DFT results

Formula	Space group	System	Theory	Result
Ba4SbO6	R-3c, no. 167	-	GGA-PBEsol	elastic tensor component C33 168.1 GPa; elastic tensor component C44 32.13 GPa; Poisson's ratio (Voigt–Reuss–Hill average) 0.308; polycrystalline longitudinal sound velocity 4.436 km s⁻¹; transverse sound velocity vt of the polycrystalline aggregate 2.336 km s⁻¹; Debye temperature from elastic constants 296.1 K
Mn2Au4Pd3	C2/m, no. 12	lattice fixed to that of Mn2Au4Cu3	HISS	theoretical energy gap 0.00 eV
CS2	Pbcn, no. 60	under 1.5 GPa pressure	DFT-LDA	enthalpy relative to the P42/mnm phase -12.12 meV atom⁻¹
SrTiB4	P6/mmm, no. 191	-	GGA-PBEsol	formation energy -0.48 eV per atom